| Crystal | Symmetry | System | Method | Result |
|---|---|---|---|---|
| VTaO<sub>4</sub> | Pmn2<sub>1</sub>, orthorhombic | - | SevenNet-l3i5 (machine-learned potential) | average volume per atom 11.6 A^3/atom |
| La | - | (0001) film, about 12 Å thick | PBEsol | density of states N(E) averaged over approximately E<sub>F</sub> ± 0.2 eV 1.929 states/eV per atom |
| Zr<sub>2</sub>TiN<sub>3</sub> | I4/mmm, tetragonal | - | PBEsol | density of states N(E) averaged over approximately E<sub>F</sub> ± 0.4 eV 0.386 states/eV per atom |
| AlB2-type NbB2 | P6/mmm | Ti substituting for Nb, under +1.2% of biaxial strain in the (0001) plane, 1 in 8 | TPSS | density of states N(E) averaged over approximately E<sub>F</sub> ± 0.4 eV 0.306 states/eV per atom |